Calculated properties

amorphous Al2O3 surface with an OH density of 7.2 nm⁻², reaction O-H* + AlMe2(OiPr) → O-AlMe(OiPr)* + CH4 (AlMe2(OiPr) = isopropoxodimethylaluminium) at a full inhibitor layer of acetylacetone (enol) (bound by Hacac + OH* → C5H7O2* + H2O; 3.6 per nm²), less one molecule per cell,, lateral cell area: 1.11 nm² by ωB97M-V//r2SCAN+rVV10 (remark: not checked against measurements; one patch of a glass that a learned potential made; the slab has a lower form) => transition-state energy (relative to the separated reactants) -0.41 eV, activation barrier (from the adsorbed state) 1.17 eV, shift of the transition-state energy by the inhibitor (inhibited less uninhibited surface, each at its best site) 1.33 eV, reaction energy (from the separated reactants to the adsorbed products) -1.69 eV, reaction energy (from the separated reactants to the separated products) -1.57 eV
α-cristobalite SiO2(101) with 4.9 single Si-OH groups per nm², reaction O-Si(SiCl3)Cl2* + H → O-Si(SiCl3)Cl* + HCl (ligand's removal by a hydrogen atom; following O-H* + Si2Cl6 → O-Si(SiCl3)Cl2* + HCl; the grafted Si is bonded to one O of the surface; SiCl3 = trichlorosilyl), 1.63 nm² slab cell by rev-vdW-DF2//r2SCAN+rVV10 (remark: not checked against measurements) => activation barrier (from the adsorbed state) 0.34 eV, transition-state energy (relative to the separated reactants) 0.30 eV, reverse barrier (from the adsorbed products) 0.60 eV, overall barrier (largest rise from any state to a later one, desorption included) 0.34 eV
rutile SnO2 in P42/mnm by DFT-PBEsol => on-site force constant of Sn (softest direction) 18.6 eV/Å², on-site force constant of Sn (intermediate direction) 22.7 eV/Å², on-site force constant of Sn (stiffest direction) 31.2 eV/Å²
Te⁺ + S⁻ ion-pair channel in gas-phase electron–TeS collisions by ωB97M-V//ωB97X-D3(BJ) (remark: not checked against measurements) => thermochemical threshold energy at 0 K 10.03 eV